Calculated properties

Formula, Space group, System, Theory, Remark, Result
B_Ru in a-Ru₇₀Ta₃₀, -, site average, RPBE on r²SCAN geometries, not checked against measurements; a learned potential made the glass; sites were chosen for an easy hop of the host's atom, migration barrier into a neighboring Ru vacancy 0.59 eV
monoclinic hafnium oxide, P2₁/c, "W–Sn complex (WHf–SnHf), charge +1, spin 1/2, about C1 symmetry, nucleus: Hf with 7 O at 2.03 to 2.23 Å, 3.43 Å from the atom with the most spin", r²SCAN on HSE06 geometries, hardly checked against measurements for such a metal; the isotropic part lacks core polarization, Hf-177 isotropic HFCC 26.6 MHz; dipolar ¹⁷⁷Hf hyperfine coupling constant T (A∥ = a_iso + 2T) 0.88 MHz
Mo, Im-3m, "randomly placed Hf atoms on Mo sites, 12.0 per 100 lattice sites", DFT (PBEsol), -, DOS at EF 0.53 states/(eV atom)
wurtzite ZnO co-doped with Li (16.7% of cation sites) and Al (16.7% of cation sites), -, "σ = 0, Zn₃₂Li₈Al₈O₄₈ SQS (one configuration), homogeneous P reversal, wurtzite → h-BN-like → inverted wurtzite", r2SCAN meta-GGA, the same calculation in r2SCAN+rVV10 missed its lab check; real films switch at far lower fields, "intrinsic coercive field from the maximum slope of the switching path, forward 15.9 MV/cm; intrinsic coercive field from the maximum slope of the switching path, backward 17.7 MV/cm"